Compound	Symmetry	Case	Theory	Result
rhombohedral WTa₄	R3̄m	-	PET-OMat-S (machine-learned potential)	lowest zone-centre optic mode frequency (negative when imaginary) 114.8 1/cm
rhombohedral MoSeTe	R3m	+3% biaxial strain in the (0001) plane	rev-vdW-DF2	(0001) out-of-plane strain -2.070 %
TiWS2Te2	P-6m2	+2% uniaxial strain along [11-20]	optPBE-vdW	lowest zone-centre optic mode frequency (negative when imaginary) 24.78 1/cm
hexagonal AlAgTi	P6₃/mmc	-	DFT (PBEsol)	single-crystal elastic constant C33 176.6 GPa; single-crystal elastic constant C44 51.06 GPa; VRH Poisson's ratio 0.290; longitudinal sound velocity v_l (polycrystalline) 5.683 km/s; S-wave velocity of the polycrystalline material 3.089 km/s; Debye temperature (elastic) 405.9 K
rhombohedral Hf₂BTe	R3̄m	-	DFT (PBEsol)	single-crystal elastic constant C13 79.39 GPa; single-crystal elastic constant C33 242.3 GPa; single-crystal elastic constant C44 92.72 GPa; intraband plasma frequency ω_p (isotropic average) 4.217 eV; Drude plasma frequency for light polarized in the basal plane 5.008 eV; c-axis unscreened plasma energy 1.785 eV
tetragonal CdRb₂F₂Cl₂	I4/mmm	-	r2SCAN+D4	lowest zone-centre optic mode frequency (negative when imaginary) 56.13 1/cm; mean electronic dielectric constant ε_∞ 2.520; mean long-wavelength refractive index 1.587; signed birefringence (n_ε − n_ω) 0.049
trigonal Ge₃C	P3m1	-	TM	mean density of states in a window of roughly ±0.2 eV centred on E_F 0.193 states/eV per atom; mean magnitude of the group velocity on the Fermi surface 4.864 10⁵ m/s
Co2AgSi2	P4/mbm	-	r2SCAN meta-GGA	mean atomic volume 11.9 A^3/atom